First-principles data

PBEsol on HSE06 geometries gives a nearest-neighbor Mg_Hf–Ta_Hf pair in baddeleyite-type hafnium oxide (charge 0, spin 1/2, about C1 symmetry, nucleus: Hf with 7 O at 2.03 to 2.21 Å, 2.17 Å from the atom with the most spin) (remark: this charge is never the stable one; the isotropic part lacks core polarization) an isotropic hyperfine coupling constant of ¹⁷⁷Hf of -15.1 MHz and a ¹⁷⁷Hf anisotropic hyperfine parameter b (A∥ = a + 2b) of -0.53 MHz.